DFT results

| crystal | space group | case | theory | remark | electron affinity [eV] |
|---|---|---|---|---|---|
| monoclinic AlScY2O6 | P2_1/c | (010) surface, 5.5 Å thick film | WC | - | 2.2 |
| tetragonal GeSi2 | I4_1/amd | (001) surface, H-terminated 12.4 Å slab | LDA | - | 4.0 |
| monoclinic Tl5F3Br2 | C2/m | (010) surface, 4.3 Å thick film | r²SCAN | - | 1.6 |
| SnPb2S3 | - | (100) film, film thickness ~8 Å, {110}-oriented with respect to the parent cubic axes, Cd in place of the outermost Pb | LDA+U | - | 4.5 |
| ZrHf4S8Te2 | - | sheet | WC | - | 5.1 |
| HgTeCl | - | sheet | SG4 | - | 3.9 |
| rhombohedral Al4NP3 | R3m | (11-20) surface, 5.5 Å thick film | HISS | - | 4.6 |
| orthorhombic Zn2Cd3Se2Te3 | Imm2 | (100) surface, 8.7 Å thick film | r²SCAN | - | 3.8 |
| trigonal Sr2RaS3 | P-3m1 | (10-10) surface, 11.3 Å thick film | HSE06 | - | 2.4 |
| hexagonal AuEuAs | P6_3/mmc | (11-20) surface, 4.4 Å thick film | HISS | doubtful | 3.4 |
| MgZn3SeTe3 | Cm | (010) surface, 6.4 Å film | HISS | - | 3.0 |
| rhombohedral Ga4InAs3Sb2 | R3m | (11-20) surface, 6.3 Å thick film | SG4 | - | 4.5 |
| monoclinic Hg3S2Se | Cc | (010) surface, 19.0 Å thick film | r²SCAN+D3(BJ)-ATM | - | 5.3 |
| tetragonal Sr4SbTe2Cl | I4/mmm | (100) surface, 16.3 Å thick film | mBEEF | - | 2.3 |
| tetragonal HgBaAsF | P4/nmm | (100) surface, 6.7 Å thick film | PBEsol+D3(BJ) | - | 2.6 |
| GeSb2SeTe3 | Pm | sheet, 1 layer | r²SCAN+rVV10 | doubtful | 5.0 |